Mg2GeSiN4 (P21), -1% biaxial strain in the (010) plane / DFT-PBEsol / directionally averaged hole effective mass (harmonic mean): 1.619 mₑ / ΔE vs. the undeformed cell: 2.694 meV per atom / average in-plane normal stress (+ tensile, − compressive): -3.783 GPa